Compound  Space group  System  Theory  Remark  Result
rhombohedral Ir2RuY4  R-3m, rhombohedral  (0001)-oriented surface, thickness t = 15.5 Å  DFT-r2SCAN  -  density of states within about 0.2 eV of the Fermi energy 0.533 states/eV per atom
Ta2W3S5Se5  Cm  Te substituting for Se (site 1 of 5), 1 in 15  MACE-MPA-0 (machine-learned potential)  doubtful: it includes the strain energy of another functional's geometry  energy of substitution 0.67 eV
hexagonal MoTe4Ti  P-6m2, hexagonal  neutral tellurium-on-titanium antisite defect, 24-atom supercell  r2SCAN+rVV10  -  average outward breathing displacement of the defect's nearest neighbours 0.239 Å; largest displacement of a host atom 0.356 Å
trigonal Al3AsN2  P3m1, trigonal  neutral arsenic vacancy (site 2 of 2), 48-atom supercell  r2SCAN+SOC  -  density of states within about 0.4 eV of the Fermi energy 0.093 states/eV per atom
Y4TaN5  I4  (110) surface, 10.5 Å film  HSEsol  doubtful: it includes the strain energy of another functional's geometry  surface energy σ 2.00 J m-2
orthorhombic Br9Cs5Nb2S4  Immm, orthorhombic  neutral niobium-on-bromine antisite defect (site 1 of 3), 40-site supercell, all Δμ = 0 relative to the elemental phases  DFT-PBEsol  -  E_f 9.71 eV
SrCa5O6  C2/m  -  DFT-r2SCAN  -  unit-cell parameter a 5.954 Å; unit cell dimension b 10.31 Å; lattice constant c 5.949 Å
GaAl2N2As  P3m1  Zn substituting for Al (site 3 of 4), 1 in 16  DFT-HSE06  doubtful: it includes the strain energy of another functional's geometry  energy of substitution 0.83 eV